Calculated properties

gaseous IMe, name: 1,3-dimethylimidazol-2-ylidene
functional: binary-encounter-Bethe (BEB) theory on G0W0 levels//ωB97X-D3(BJ)
remark: not checked against measurements
electron impact energy at maximum σ_ion: 74 eV

gaseous SiCl(SH), name: chloro(sulfanyl)silicon
functional: binary-encounter-Bethe (BEB) theory on G0W0 levels//ωB97X-D3(BJ)
remark: not checked against measurements
electron impact energy at maximum σ_ion: 60 eV

gaseous Ga(tBu), name: (tert-butyl)gallium
functional: binary-encounter-Bethe (BEB) theory on G0W0 levels//ωB97X-D3(BJ)
remark: not checked against measurements
electron impact energy at maximum σ_ion: 69 eV

gaseous SeCl(OSiMe3), name: chloro(trimethylsiloxo)selenium
functional: binary-encounter-Bethe (BEB) theory on Hartree-Fock orbitals with an ωB97M-V threshold
remark: not checked against measurements
electron impact energy at maximum σ_ion: 72 eV